DFT results

compound; space group; system; theory; remark; result
cubic Y₂O₃; Ia-3; V_O defect, net spin 0 μB at charge 0 and 1 μB at charge -1; DD-r²SCAN; such values missed their lab check; "ΔE_rel at q = 0, initial geometry q = -1 0.84 eV; Huang-Rhys parameter for charge state 0, from the relaxed geometry of charge state -1 20; accepting-mode phonon energy ħΩ for charge state 0, along the 0/-1 configuration coordinate 35 meV; ΔE_rel at q = -1, initial geometry q = 0 0.78 eV; Huang-Rhys parameter for charge state -1, from the relaxed geometry of charge state 0 18; accepting-mode phonon energy ħΩ for charge state -1, along the 0/-1 configuration coordinate 33 meV"
the bcc Mo(110) / Mo-terminated A15 Mo3Al(001) junction; -; listed from the bottom up, matched at 14:4 surface cells, strained by up to 2.3%, close-packed rows parallel; DFT (r2SCAN); "an idealized interface; a lower structure may exist"; "interface interlayer spacing, Mo below, Mo₃Al above 0.45 Å; minimum Mo–Al distance across the lower Mo/upper Mo₃Al interface 2.51 Å; shortest Mo-Mo distance (between the lower Mo and the upper Mo3Al) 2.69 Å"